DFT results

PBE0-D3(BJ) predicts that the gas-phase reaction Sn(triaz)2 → Sn(triaz) + triaz (triaz: 1,3-diisopropyltriazenido) has a min. d(Sn-N) to the dissociating ligand, reactant structure of 2.200 Å, a d_max(Sn-N) to the leaving ligand in the reactant of 2.390 Å, a summed Wiberg-Mayer bond order to the departing ligand of 0.99, a q_Bader(leaving ligand) in the reactant of -0.61 e and a vertical electronic dissociation energy (unrelaxed fragments) of 329 kJ/mol.